DFT results

According to DFT (PBE), monoclinic sodium vanadium oxide (NaV2O4) in No. 12 has a formation energy per atom of -2.2 eV per atom.

At the r²SCAN+U+rVV10 level, monoclinic potassium sodium iron chloride (K3NaFeCl6) in No. 12 shows a computed electronic band gap of 3.2 eV.

At the r²SCAN+U level, monoclinic calcium manganese oxide (Ca2Mn3O8) in No. 12 shows a D_calc of 4.13 g/cm^3.

According to DFT (PBE), BaSn in Cmcm has a magnetization M of 0.0 μB/atom.

According to r2SCAN meta-GGA, monoclinic thorium gold germanide (ThAu2Ge2) in No. 12 has a formation energy per atom of -0.5 eV per atom.

At the r2SCAN meta-GGA level, monoclinic Ga(OH)F2 in No. 15 shows a D_calc of 4.53 g/cm^3, an energy above the convex hull of competing phases of -15 meV per atom and a cohesive energy Ec of 4.19 eV per atom.

At the r2SCAN meta-GGA level, rhombohedral intermetallic Mn2Pd3Ag15 in No. 166 shows a magnetization M of 0.0 μB/atom.

According to r2SCAN meta-GGA, Cd2SnBi3 in C2/m has a V/N of 37 Å^3/atom.